DFT results

NaMn3Co4O12 (Im-3, cubic) was studied in PBE+U, where its mean atomic volume equals 10 Å³/atom.